Simulation summary

HSE06 gives the (112) face of Hf<sub>3</sub>O<sub>12</sub>Y<sub>4</sub> [P-1, No. 2] (O termination above O and 4 O, from the bulk band edges) an E<sub>vac</sub> − E<sub>VBM</sub> of 7.3 eV. r²SCAN gives the (01-11) face of Cu<sub>2</sub>GaInO<sub>4</sub> [P-3m1, No. 164] (a half layer of Ga termination above O) an outward displacement of the outermost Ga atoms relative to the slab centre of -0.95 Å. r2SCAN with HSE06 band edges gives the point defect v<sub>O</sub> in Bi<sub>2</sub>INdO<sub>4</sub> [P4/mmm, No. 123] (in the growth regime where the defect forms most readily) (remark: further charges may be stable) a defect formation energy at the valence band maximum (q = +2) of -2.26 eV. r2SCAN with HSE06 band edges gives the point defect O<sub>Cl</sub> in Bi<sub>2</sub>ClErO<sub>4</sub> [P4/mmm, No. 123] (remark: 4f levels left out) a charge-state transition level (+/0) referenced to the VBM of 0.87 eV, a charge-state transition level (+/0) under the CBM of 1.58 eV, a charge-state transition level (0/-) referenced to the VBM of 0.96 eV and a charge-state transition level (0/-) under the CBM of 1.49 eV.